Q: What does PBEsol ΔSCF on r2SCAN geometries give for Cd on Ga's site next to a vacancy of P in zinc-blende GaP (F-43m) (charge 0, atom: Cd with 3 P at 2.65 to 2.66 Å and 3 Ga at 3.12 to 3.28 Å, part of the defect) (remark: such values missed their lab check, which had only other elements; one k-point can split like atoms by about 0.3 eV)?
A: The Cd 3d core-level shift with respect to Cd_Ga in the -1 charge state is 0.60 eV.

Task: estimate the PBEsol ΔSCF on r2SCAN geometries result for a vacancy on the cadmium sublattice complexed with a sodium-on-cadmium substitution (V_Cd–Na_Cd) in sphalerite-type CdTe (charge -1, atom: Cd with 3 Te at 2.76 to 2.78 Å, 5.1 Å from the defect) (remark: such values missed their lab check, which had only other elements).
Answer: Cd 3d BE shift vs. pristine crystal 0.31 eV